{"formula": "MgSrBaSbP", "sg": "Cmc21, No. 36", "case": "(010) slab, top layer Ba, then P, from the bulk band edges", "xc": "r²SCAN+rVV10", "E_vac − E_VBM [eV]": 2.16}